First-principles data

According to r2SCAN+rVV10, the (0001) face of hexagonal yttrium silver gold sulfide (Y$_2$AgAuS$_4$) (P$\bar{6}$m2, hexagonal) (terminated by half a layer of Ag, with S beneath) has an outer atoms move out from slab middle (Ag) of -1.48 Å. At the DFT-r2SCAN level, the (110) surface of Ni2MnIn (Fm-3m) (ending in Ni2MnIn over Ni2MnIn) shows an outer atoms move out from slab middle (Ni) of -0.17 Å, an outer atoms move out from slab middle (Mn) of -0.01 Å and an outer atoms move out from slab middle (In) of 0.30 Å. According to r2SCAN+rVV10, the (0001) face of rhombohedral Sb$_2$SeS$_2$ (R$\bar{3}$m, rhombohedral) (S-terminated, with Sb beneath) has an outer atoms move out from slab middle (S) of 0.00 Å. At the DFT-r2SCAN level, the (001) surface of YbSb2S4 (Pnma) (ending in Sb over S and S) shows an outer atoms move out from slab middle (Sb) of -0.20 Å. At the r2SCAN+rVV10 level, the (110) surface of Y2MgSe4 (Fd-3m) (ending in half a plane of YSe2 over YMgSe2) shows an outer atoms move out from slab middle (Y) of -0.29 Å. At the DFT-r2SCAN level, the (100) face of orthorhombic zirconium cobalt phosphide (ZrCoP) (Pnma, orthorhombic) (P-terminated, with Co beneath) shows an outer atoms move out from slab middle (P) of -0.16 Å. At the r2SCAN+rVV10 level, the (100) face of monoclinic diarsenic triselenide (C2/m, monoclinic) (Se-terminated, with As beneath) shows an outer atoms move out from slab middle (Se) of 0.01 Å. At the DFT-r2SCAN level, the (0001) face of hexagonal strontium nickel germanide (SrNi$_3$Ge$_2$) (P6$_3$/mmc, hexagonal) (terminated by half a layer of Sr, with Ge beneath) shows an outer atoms move out from slab middle (Sr) of -0.25 Å.